Simulation summary

* Sn5Ge9 (Cm), neutral Sn vacancy (site 2 of 5), 42-atom cell, Ge-rich: SG4 (remark: doubtful: it includes the strain energy of another functional's geometry) defect formation enthalpy ΔHf 2.34 eV